Simulation summary

DFT-LDA predicts that cobalt-site gold in CoCuNiSi (F-43m) (1 of 8 replaced) (remark: doubtful) has a total spin moment per cell of 0.007 μB.

r2SCAN0 predicts that a neutral vacancy on the indium sublattice (site 3 of 7) in ordered In₀.₈₇₅Ga₀.₁₂₅P₀.₁₂₅As₀.₈₇₅ (P1) (supercell size: 32 atoms) (remark: doubtful: a hybrid seldom loses a moment, so this one has probably kept a false state from its start) has a computed widest band gap in the vicinity of the Fermi level of 0.441 eV, a computed energy separation between the highest filled and lowest empty states of 0.000 eV, a total spin moment per cell of 0.000 μB and a maximum atom-resolved spin moment of 0.001 μB.

HSE06 hybrid DFT predicts that a (100)-oriented surface of ordered InP₀.₂₅As₀.₅Sb₀.₂₅ (I-42m) (film thickness 9.2 Å) has a computed E_gap of 0.00 eV.

HISS gives nickel-site iron (next to 6 Al, 2 Cu and 6 Ni) in Al₅CuNi₆ (Immm) (16.7% Fe doping) (remark: doubtful: it relaxed to a cell whose proportions differ from the given one's by over 8%) a DOS near EF (about ±0.4 eV) of 0.234 states/eV per atom, a DOS spin polarization near EF of 6.73 %, a total spin moment per cell of 3.367 μB and a maximum atom-resolved spin moment of 2.678 μB.

r2SCAN+rVV10 gives a neutral vacancy on the nickel sublattice (site 3 of 3) in Ni₃Pt (I4/mmm) (Ni-rich environment, 32 atoms per supercell) (remark: doubtful: it includes the strain energy of another functional's geometry) a defect formation enthalpy ΔHf of 1.45 eV.

DFT (PBEsol) predicts that a (010)-oriented surface of AsGeW (C2/m) (film thickness 4.9 Å) has an E_vac − EF of 4.67 eV.

DFT (PBEsol) predicts that the (001) surface of Sc3BiTe2 (Immm) (12.4 Å film) has an E_vac − EF of 3.36 eV.

DSH gives neutral arsenic on the aluminum site in ordered Ga₀.₅Al₀.₅P₀.₅As₀.₅ (P3m1) (supercell size: 36 atoms) a computed widest band gap in the vicinity of the Fermi level of 1.132 eV and a computed energy separation between the highest filled and lowest empty states of 1.132 eV.